Computed values

| Formula | Space group | Theory | Result |
|---|---|---|---|
| Ba2EuAlO5 | P2_1, No. 4 | r2SCAN | magnetization 0.48 T |
| MnPaO5 | C2/c, No. 15 | r2SCAN | magnetization 0.26 T; spin polarisation P(E_F) 99 % |